Computed values

formula, space group, system, theory, remark, result
VHfF₇ (vanadium hafnium fluoride), P2₁, -, PBE+U, -, highest spin moment of any atom 1.900 Bohr magnetons
LiCr₃O₈ (lithium chromium oxide), Pnnm, -1% [001] uniaxial strain, r²SCAN, not the ground state, highest spin moment of any atom 2.300 Bohr magnetons; total energy per atom referenced to zero strain 0.667 meV/atom; uniaxial tensile stress (negative in compression) -1.833 GPa